Computed values

An O atom (neighbours Zn at 1.95 Å (which has 4 O), Ga at 2.06 Å (5 O), In at 2.10 Å (5 O), In at 2.34 Å (6 O)) in In-Ga-Zn oxide (amorphous, 5:1:3 metal atomic ratio) (sample 4, generated by quenching, no defect introduced, smeared by 1 eV, energy axis anchored to the peak position measured for ZnO) was studied in r2SCAN with half a core hole (remark: such values missed their lab check; a learned potential made the glass), where its onset of the O K-edge absorption (where the cross-section reaches 0.25 Mb) equals 531.80 eV, its centroid of the O K-edge absorption (over 528 to 548 eV) equals 538.64 eV, its peak energy of the O K-edge absorption (1st of 3 peaks) equals 534.7 eV, its peak energy of the O K-edge absorption (2nd of 3 peaks) equals 538.2 eV and its peak energy of the O K-edge absorption (3rd of 3 peaks) equals 544.3 eV.

An O atom (neighbours Ga at 1.84 Å (which has 4 O), Ga at 1.88 Å (5 O), In at 2.38 Å (5 O)) in In-Ga-Zn oxide (amorphous, 2:1:2 metal atomic ratio) (sample 4, generated by quenching, no defect introduced, smeared by 1 eV, energy axis anchored to the peak position measured for ZnO) was studied in r2SCAN with half a core hole (remark: such values missed their lab check; a learned potential made the glass), where its onset of the O K-edge absorption (where the cross-section reaches 0.25 Mb) equals 532.32 eV, its centroid of the O K-edge absorption (over 528 to 548 eV) equals 538.70 eV, its peak energy of the O K-edge absorption (1st of 2 peaks) equals 534.6 eV and its peak energy of the O K-edge absorption (2nd of 2 peaks) equals 538.0 eV.

An O atom (neighbours Ga at 1.92 Å (which has 4 O), Ga at 1.98 Å (4 O), Zn at 2.06 Å (4 O), Zn at 2.09 Å (4 O); 1.46 Å from the defect) at an O vacancy (charge +2; the missing O was bonded to 1 In, 1 Ga and 2 Zn; nearest metals Zn at 1.7 Å, Zn at 2.1 Å, Ga at 2.3 Å, In at 2.7 Å and Zn at 3.1 Å) in amorphous In-Ga-Zn oxide (In:Ga:Zn = 1:1:4) (1 eV broadening, energy scale calibrated to ZnO's measured peak) was studied in r2SCAN with half a core hole (remark: such values missed their lab check; a learned potential made the glass), where its onset of the O K-edge absorption (where the cross-section reaches 0.25 Mb) equals 533.08 eV, its centroid of the O K-edge absorption (over 528 to 548 eV) equals 538.59 eV and its peak energy of the O K-edge absorption (the only peak) equals 536.2 eV.

Within r2SCAN with a full core hole, an O atom (neighbours Ga at 1.82 Å (which has 4 O), Ga at 1.87 Å (6 O), In at 2.20 Å (6 O)) in In-Ga-Zn oxide (amorphous, 2:1:1 metal atomic ratio) (sample 4, generated by quenching, no defect introduced, smeared by 1 eV, energy axis anchored to the peak position measured for ZnO) (remark: such values missed their lab check; a learned potential made the glass) is found to have an onset of the O K-edge absorption (where the cross-section reaches 0.25 Mb) of 532.50 eV, a centroid of the O K-edge absorption (over 528 to 548 eV) of 539.05 eV, a peak energy of the O K-edge absorption (1st of 3 peaks) of 534.5 eV, a peak energy of the O K-edge absorption (2nd of 3 peaks) of 538.4 eV and a peak energy of the O K-edge absorption (3rd of 3 peaks) of 540.5 eV.

Within LAK with a full core hole on r2SCAN geometries, an O atom (neighbours Ga at 1.81 Å (which has 4 O), Zn at 1.93 Å (4 O), Zn at 2.00 Å (4 O)) in InGaZnO4 in the amorphous phase (sample 7, generated by quenching, no defect introduced, smeared by 1 eV, energy axis anchored to the peak position measured for ZnO) (remark: such values missed their lab check; a learned potential made the glass) is found to have an onset of the O K-edge absorption (where the cross-section reaches 0.25 Mb) of 532.11 eV, a centroid of the O K-edge absorption (over 528 to 548 eV) of 538.53 eV, a peak energy of the O K-edge absorption (1st of 2 peaks) of 534.2 eV and a peak energy of the O K-edge absorption (2nd of 2 peaks) of 545.3 eV.

Within r2SCAN with half a core hole, an O atom (of a hydroxyl; neighbours Ga at 2.00 Å (which has 6 O), In at 2.18 Å (6 O), In at 2.51 Å (6 O); H at 0.993 Å; 0.99 Å from the defect) at interstitial H (charge +1; as a hydroxyl; nearest metals Ga at 2.4 Å, In at 2.6 Å, In at 2.6 Å, In at 2.9 Å and Ga at 3.2 Å) in amorphous In-Ga-Zn oxide (In:Ga:Zn = 4:1:1) (1 eV broadening, energy scale calibrated to ZnO's measured peak) (remark: such values missed their lab check; a learned potential made the glass) is found to have an onset of the O K-edge absorption (where the cross-section reaches 0.25 Mb) of 533.56 eV, a centroid of the O K-edge absorption (over 528 to 548 eV) of 540.23 eV, a peak energy of the O K-edge absorption (1st of 2 peaks) of 536.0 eV and a peak energy of the O K-edge absorption (2nd of 2 peaks) of 540.6 eV.

Within r2SCAN with a full core hole, an O atom (neighbours Zn at 1.84 Å (which has 3 O), Zn at 2.01 Å (4 O), Zn at 2.08 Å (4 O), Zn at 2.35 Å (5 O); 3.54 Å from the defect) at an O vacancy (charge +2; the missing O was bonded to 1 In and 3 Zn; nearest metals In at 2.1 Å, Zn at 2.3 Å, Zn at 2.7 Å, Zn at 3.1 Å and Zn at 3.2 Å) in amorphous indium zinc oxide with an atomic In:Zn ratio of 1:3 (broadening = 1 eV, energy calibrated to expt. ZnO peak) (remark: such values missed their lab check; a learned potential made the glass) is found to have an onset of the O K-edge absorption (where the cross-section reaches 0.25 Mb) of 531.17 eV, a centroid of the O K-edge absorption (over 528 to 548 eV) of 538.41 eV, a peak energy of the O K-edge absorption (1st of 4 peaks) of 533.9 eV, a peak energy of the O K-edge absorption (2nd of 4 peaks) of 537.7 eV, a peak energy of the O K-edge absorption (3rd of 4 peaks) of 541.4 eV and a peak energy of the O K-edge absorption (4th of 4 peaks) of 545.2 eV.

An O atom (neighbours In at 2.13 Å (which has 5 O), In at 2.15 Å (6 O), In at 2.23 Å (6 O), In at 2.35 Å (6 O)) in In2O3 in the amorphous phase (sample 1, generated by quenching, no defect introduced, smeared by 1 eV, energy axis anchored to the peak position measured for ZnO) was studied in r2SCAN with a full core hole (remark: such values missed their lab check; a learned potential made the glass), where its onset of the O K-edge absorption (where the cross-section reaches 0.25 Mb) equals 531.56 eV, its centroid of the O K-edge absorption (over 528 to 548 eV) equals 538.02 eV, its peak energy of the O K-edge absorption (1st of 2 peaks) equals 533.4 eV and its peak energy of the O K-edge absorption (2nd of 2 peaks) equals 536.6 eV.